Compound, Space group, Case, Method, Change in relaxation volume upon pair formation [Å^3], Greatest distance moved by a host atom [angstrom], Partial charge on fluorine from Bader analysis [e], Minimum F-Cu distance [angstrom], off-center displacement of F [angstrom], Partial charge on sulfur from Bader analysis [e]
Cu, "Fm-3m, No. 225", "F-S pair (F on Cu's site and S on Cu's site), 108-site supercell, 3.74 Å apart, on lattice sites 4.37 Å apart, sharing 2 host neighbours", r2SCAN meta-GGA, 0.8, 0.11, -0.75, 2.17, 0.54, -0.75